DFT results

F₂HNa₃ in Immm, -1.6% strain applied along the [001] axis; SevenNet-0 (machine-learned potential); E(ε) − E(0) 0.623 meV/atom; axial stress under uniaxial loading (tensile positive) -0.952 GPa
BeGeNa₂SSe₃ in P1; DFT (r2SCAN); mean atomic volume 23 A^3/atom
AgCuHgPbSe₄ in I4̄; DFT-PBEsol; bulk elastic modulus 55 GPa
Pt₂S₂SeTeTl₄ in Cm, fixed Cs₄Pt₂S₂TeSe cell; PET-OMAD-S (machine-learned potential) (remark: without LO-TO splitting); highest Γ-point phonon frequency 285 cm^-1
GePt₂SiTi₂ in R3m; DFT-PBEsol; C13 113.6 GPa; C33 295.2 GPa; C44 61.31 GPa; isotropic Poisson ratio (VRH) 0.325; polycrystalline longitudinal sound velocity 5.271 km/s; aggregate shear-wave velocity V_S 2.687 km/s
CdHg₃S₃Se in R3m; hybrid DFT (HSE06); electron band mass 0.05 m_e
B₂CdO₆Si in R3̄, fixed CdB₂GeO₆ cell; DFT (r2SCAN); static dielectric constant κ 11
InN₄ScY₂ in P4/mmm; DFT (r2SCAN) (remark: doubtful: the gap is so narrow that the bands may be inverted); electron band mass 0.07 m_e
Sc3Bi2S in Immm; optB88-vdW (remark: doubtful: it includes the strain energy of another functional's geometry); ΔE_f -1.1 eV atom⁻¹
MgPb₂Se₅Sn₂ in R3m; DFT (r2SCAN) (remark: without LO-TO splitting); highest Γ-point phonon frequency 232 cm^-1
WO₃ (tungstic oxide) in Pbcn, +1% strain applied along the [100] axis; DFT-PBEsol (remark: without LO-TO splitting); highest Γ-point phonon frequency 1064 cm^-1
ZnTeO4 in P2/c, on the lattice of ZnWO4; DFT (r2SCAN); mean nearest-neighbor separation 1.912 Å; mean Te-site bond distance (CN = 6) 1.948 Å
CuN₄Zr₃ in I4/mmm; DFT (r2SCAN); D_calc 6.955 g/cm³; mean nearest-neighbor separation 2.223 Å; length of lattice vector a 4.492 Å; c lattice constant 9.309 Å; mean Cu-site bond distance (CN = 6) 2.321 Å
MoRe₂Ti in Fm3̄m; BEEF-vdW; ΔE_f -0.3 eV atom⁻¹
MoNbSi₆W in Fmm2; TM; mean atomic volume 14 A^3/atom
TiSb2O6F2 in P-3; DFT (r2SCAN) (remark: doubtful); orientationally averaged effective hole mass (harmonic average) 4.288 m_e
LaAg2Al2 in I4/mmm, +1.5% biaxial strain in the (110) plane, other dimensions held; DFT (r2SCAN); mean nearest-neighbor separation 2.796 Å; shortest Ag–X distance (X in the first shell) 2.655 Å; largest Ag–ligand distance in the first coordination shell 2.655 Å
MgSe₅Zn₄ in R3m; DFT-PBEsol; orientationally averaged effective hole mass (harmonic average) 0.272 m_e; Voigt–Reuss–Hill shear modulus 24.33 GPa; Young's modulus (Voigt–Reuss–Hill average) 64.38 GPa; C11 100.2 GPa; C12 43.33 GPa
NaS₂Sc in R3̄m; r²SCAN0; mean atomic volume 20 A^3/atom
Ga₄NP₂Sb in P3m1, -2% strain applied along the [11̄00] axis; DFT (r2SCAN); lowest zone-center optical phonon frequency (negative if imaginary) 46.79 cm^-1
As₂Ga₅N₃ in R3m, P = 7.5 GPa; DFT-PBEsol; lowest zone-center optical phonon frequency (negative if imaginary) 27.47 cm^-1
N₅PSc₂Si₂Sr₂ in P1; DFT (r2SCAN); electron band mass 1.94 m_e
PbCdSn2Se4 in C2/m; DFT (r2SCAN); electron band mass 0.18 m_e
AlAsGaSb in Pmc2₁, +0.5% isotropic strain within the (100) plane; hybrid DFT (HSE06); calculated lowest direct bandgap 0.836 eV; E(ε) − E(0) 0.558 meV/atom; direction-averaged in-plane stress σ_ip (positive for tension) 0.685 GPa
K₂NaO₄Sb in I4̄; RS-DDH; calculated lowest direct bandgap 6.065 eV
HfZrSn2As2 in P4mm; DFT (r2SCAN); ΔE_f -0.6 eV atom⁻¹
wolframite InTaO4 in P2/c, +1% biaxial strain in the (001) plane; hybrid DFT (HSE06); calculated E_gap 5.3 eV
In₃IrMg₃Ni₂ in P6̄2m; optB88-vdW; mean atomic volume 17 A^3/atom
Ag₃AuCsRbSb₂ in Cm; hybrid DFT (HSE06) (remark: without LO-TO splitting); highest Γ-point phonon frequency 239 cm^-1
Nb3B4 in Immm; r²SCAN-L; average DOS within approximately ±0.2 eV of the Fermi level 0.301 states/eV per atom
Ni2Cu2Al in I4/mmm, +1% biaxial strain in the (001) plane; DFT-PBEsol; lowest zone-center optical phonon frequency (negative if imaginary) 164.9 cm^-1
GaAl2BP4 in Pmm2; hybrid DFT (HSE06); calculated lowest direct bandgap 1.692 eV